Simulation summary

AcCd2BiO6 [R3], -1.2% biaxial strain in the (0001) plane by DFT-PBEsol => E(ε) − E(0) 2.957 meV atom⁻¹, average in-plane normal stress (+ tensile, − compressive) -2.485 GPa
güggenite (Cu2MgO3), shear strain of +1.5% between the [100] and [001] directions by PET-MAD-S 1.6 (machine-learned potential) => E(ε) − E(0) 0.430 meV atom⁻¹, tangential stress 0.913 GPa
Cd4GeSiO8 [P2/m], +2.4% biaxial strain parallel to (010) by PET-MAD-S 1.6 (machine-learned potential) => E(ε) − E(0) 14.48 meV atom⁻¹, average in-plane normal stress (+ tensile, − compressive) 8.368 GPa
MoNb2O8 [Cmm2], +3% biaxial strain parallel to (001) by DFT-r2SCAN (remark: doubtful: two programs disagree under PBEsol) => E(ε) − E(0) 35.81 meV atom⁻¹